Simulation summary

RbSbSnTe₃ (space group No. 11) was studied in r²SCAN+rVV10, where its avg. Bader charge (Rb) equals 0.79 e, its avg. Bader charge (Sn) equals 0.48 e, its avg. Bader charge (Sb) equals 0.72 e and its avg. Bader charge (Te) equals -0.66 e. Al₁₄GaMg (space group No. 38) was studied in r²SCAN, where its avg. Bader charge (Mg) equals 1.56 e, its avg. Bader charge (Ga) equals -0.99 e and its avg. Bader charge (Al) equals -0.04 e.